amorphous InGaZnO4 cooled from the melt at 3 K/ps, O atom (bonded to 1 In and 2 Ga at 1.84 to 2.24 Å), pristine, quenched model 3 by r²SCAN with semicore states (remark: such values missed their lab check; a learned potential made the glass) => quadrupole coupling C_Q of ¹⁷O 4.19 MHz